Task: estimate the DD-RSH-CAM result for substitutional boron on the oxygen site (B_O) in C-type Dy2O3 (remark: further charges may be stable; 4f levels left out).
Answer: transition level above valence band (+3/+2) 4.67 eV, transition level below conduction band (+3/+2) 2.24 eV, transition level above valence band (+2/0) 5.37 eV, transition level below conduction band (+2/0) 1.54 eV, transition level above valence band (0/-1) 5.42 eV and transition level below conduction band (0/-1) 1.49 eV

Task: estimate the PBE0 result for a silicon–vacancy defect pair (Si_La–V_La) in A-La2O3 (remark: the host may rearrange around Si_La–v_La(+1); Si_La–v_La can rearrange into a lower defect).
Answer: transition level above valence band (+1/-2) 1.74 eV